Computed values

formula, symmetry, case, theory, result, measured
GaCo2La, "R-3m, No. 166", -, DFT-PBEsol, single-crystal elastic constant C12 76.55 GPa; single-crystal elastic constant C13 48.41 GPa; single-crystal elastic constant C33 130.8 GPa; single-crystal elastic constant C44 25.04 GPa; maximum atom-resolved spin moment 0.449 Bohr magnetons; ν_H 0.307, -
AgAu3La2, "Pmm2, No. 25", -, MACE-MPA-0 (machine-learned potential), formation enthalpy -0.71 eV atom⁻¹, -
MgPb3S4, "Amm2, No. 38", -, MACE-MPA-0 (machine-learned potential), volume 26.5 Å³/atom, -
Cu, "Fm-3m, No. 225", under biaxial strain of +1% in the (110) plane, DFT-PBEsol, calculated energy band gap 0.00 eV, "unstrained Cu (Fm-3m): band gap 0 eV (a metal, no gap)"